Computed values

We ran PET-OMat-S (machine-learned potential) on tetragonal MgSc₃Au₂ (P4/mmm) and found that its elastic constant C44 is 43.86 GPa, its Poisson's ratio (Hill average) is 0.330, its longitudinal speed of sound in a polycrystal is 3.746 km/s, its transverse speed of sound in a polycrystal is 1.886 km/s and its elastic Debye temperature is 229.4 K. When tetragonal CuAl₂PSe₂ (I-4m2) is calculated with PET-MAD-S 1.6+D3(BJ) (machine-learned potential), the elastic constant C44 is 43.54 GPa, the Poisson's ratio (Hill average) is 0.303, the longitudinal speed of sound in a polycrystal is 5.388 km/s, the transverse speed of sound in a polycrystal is 2.864 km/s and the elastic Debye temperature is 346.0 K. We ran PET-OMAD-S (machine-learned potential) on tetragonal BaAgAl₆ (P4/mmm) and found that its elastic constant C44 is 36.91 GPa, its Poisson's ratio (Hill average) is 0.274, its longitudinal speed of sound in a polycrystal is 5.067 km/s, its transverse speed of sound in a polycrystal is 2.826 km/s and its elastic Debye temperature is 338.8 K. When Co5CuAl4 (P4/mmm) is calculated with PET-OMat-S (machine-learned potential), the elastic constant C44 is 138.9 GPa and the Poisson's ratio (Hill average) is 0.261. We ran DFT (LDA) on NaCl-type scandium antimonide and found that its elastic constant C44 is 24.68 GPa, its Poisson's ratio (Hill average) is 0.278, its longitudinal speed of sound in a polycrystal is 4.756 km/s, its transverse speed of sound in a polycrystal is 2.637 km/s and its elastic Debye temperature is 304.6 K. When rhombohedral strontium hexafluoroplumbate (R-3) is calculated with PET-MAD-S 1.6 (machine-learned potential), the elastic constant C44 is 10.87 GPa, the Poisson's ratio (Hill average) is 0.317, the longitudinal speed of sound in a polycrystal is 3.489 km/s, the transverse speed of sound in a polycrystal is 1.806 km/s and the elastic Debye temperature is 252.3 K. We ran DFT-HSE06 on cubic ordered Mg₀.₂₅Zn₀.₇₅Se (P-43m) and found that its elastic constant C44 is 34.29 GPa, its Poisson's ratio (Hill average) is 0.312, its longitudinal speed of sound in a polycrystal is 4.445 km/s, its transverse speed of sound in a polycrystal is 2.323 km/s and its elastic Debye temperature is 268.4 K. When Zr6CrSb2 (P-62m) is calculated with PET-OMat-S (machine-learned potential), the elastic constant C44 is 62.02 GPa, the Poisson's ratio (Hill average) is 0.304, the longitudinal speed of sound in a polycrystal is 4.780 km/s, the transverse speed of sound in a polycrystal is 2.537 km/s and the elastic Debye temperature is 302.9 K. When Zr4SnS7Se3 (P3m1) is calculated with PET-OMAD-S+D3(BJ) (machine-learned potential), the elastic constant C44 is 18.47 GPa and the Poisson's ratio (Hill average) is 0.232. We ran PET-MAD-S 1.6 (machine-learned potential) on tetragonal CdZn₄S₃Se₂ (I-4m2) and found that its elastic constant C44 is 34.37 GPa, its Poisson's ratio (Hill average) is 0.320, its longitudinal speed of sound in a polycrystal is 4.617 km/s, its transverse speed of sound in a polycrystal is 2.375 km/s and its elastic Debye temperature is 283.3 K. We ran DFT-r2SCAN on tetragonal Sc₆In₂BN (P4/mmm) and found that its elastic constant C44 is 78.37 GPa, its Poisson's ratio (Hill average) is 0.174, its longitudinal speed of sound in a polycrystal is 6.670 km/s, its transverse speed of sound in a polycrystal is 4.190 km/s and its elastic Debye temperature is 513.7 K. We ran MACE-MPA-0 (machine-learned potential) on tetragonal Ca₄Zn₂N₂BiSb (P4/mmm) and found that its elastic constant C44 is 43.41 GPa, its Poisson's ratio (Hill average) is 0.235, its longitudinal speed of sound in a polycrystal is 4.552 km/s, its transverse speed of sound in a polycrystal is 2.679 km/s and its elastic Debye temperature is 320.3 K. We ran EAM (force field) on tetragonal ZrPt₂Cu (I4/mmm) (remark: doubtful: it relaxed to a cell whose proportions differ from the given one's by over 8%) and found that its elastic constant C44 is 43.55 GPa and its Poisson's ratio (Hill average) is 0.410. We ran SevenNet-0 (machine-learned potential) on Zr6WPd (I4/mmm) (on the lattice of Nb6WPd) and found that its elastic constant C44 is 8.96 GPa, its Poisson's ratio (Hill average) is 0.460, its longitudinal speed of sound in a polycrystal is 4.902 km/s, its transverse speed of sound in a polycrystal is 1.339 km/s and its elastic Debye temperature is 174.8 K. When rhombohedral Zr₂Co₃Ni (R-3m) is calculated with SevenNet-l3i5 (machine-learned potential), the elastic constant C44 is 44.00 GPa, the Poisson's ratio (Hill average) is 0.369, the longitudinal speed of sound in a polycrystal is 5.390 km/s, the transverse speed of sound in a polycrystal is 2.457 km/s and the elastic Debye temperature is 343.4 K. We ran SevenNet-0 (machine-learned potential) on tetragonal Ba₂ZrGeO₆ (P4/mmm) and found that its elastic constant C44 is 98.02 GPa, its Poisson's ratio (Hill average) is 0.250, its longitudinal speed of sound in a polycrystal is 6.561 km/s, its transverse speed of sound in a polycrystal is 3.789 km/s and its elastic Debye temperature is 520.8 K. When rhombohedral Sc₂SbBi (R-3m) is calculated with PET-OMat-S (machine-learned potential), the elastic constant C44 is 42.12 GPa, the Poisson's ratio (Hill average) is 0.293, the longitudinal speed of sound in a polycrystal is 3.856 km/s, the transverse speed of sound in a polycrystal is 2.086 km/s and the elastic Debye temperature is 232.3 K. We ran MACE-MPA-0 (machine-learned potential) on Co4Ga (I4/m) and found that its elastic constant C44 is 112.0 GPa, its Poisson's ratio (Hill average) is 0.321, its longitudinal speed of sound in a polycrystal is 5.468 km/s, its transverse speed of sound in a polycrystal is 2.809 km/s and its elastic Debye temperature is 415.5 K. We ran PET-OMAD-S+D3(BJ) (machine-learned potential) on rhombohedral ZnAs₂Te (R3m) and found that its elastic constant C44 is 26.72 GPa and its Poisson's ratio (Hill average) is 0.309. We ran DFT-PBEsol on HfFe4Zr (F-43m) and found that its elastic constant C44 is 94.50 GPa, its largest spin moment on one atom is 1.746 μB, its Poisson's ratio (Hill average) is 0.306, its longitudinal speed of sound in a polycrystal is 5.357 km/s, its transverse speed of sound in a polycrystal is 2.833 km/s and its elastic Debye temperature is 394.0 K. When tetragonal ordered Hg₀.₂Mg₀.₈S (I-4) is calculated with PET-OMat-S+D3(BJ) (machine-learned potential), the elastic constant C44 is 25.44 GPa, the Poisson's ratio (Hill average) is 0.368, the longitudinal speed of sound in a polycrystal is 4.951 km/s, the transverse speed of sound in a polycrystal is 2.262 km/s and the elastic Debye temperature is 267.3 K. We ran PET-OMat-S+D3(BJ) (machine-learned potential) on rhombohedral MgHg₄SeTe₄ (R3m) and found that its elastic constant C44 is 8.55 GPa, its Poisson's ratio (Hill average) is 0.374, its longitudinal speed of sound in a polycrystal is 2.783 km/s, its transverse speed of sound in a polycrystal is 1.248 km/s and its elastic Debye temperature is 129.8 K. We ran MACE-MPA-0 (machine-learned potential) on PtNi2CuCo4 (P4mm) and found that its elastic constant C44 is 133.8 GPa, its Poisson's ratio (Hill average) is 0.281, its longitudinal speed of sound in a polycrystal is 5.576 km/s, its transverse speed of sound in a polycrystal is 3.079 km/s and its elastic Debye temperature is 448.3 K. When trigonal PbP (P-3m1) is calculated with optB88-vdW, the elastic constant C44 is -15.20 GPa.